Compound  Method  Remark  Energy relative to the P31c phase [meV atom⁻¹]
γ-silicon nitride  TPSS  doubtful: it includes the strain energy of another functional's geometry  104.9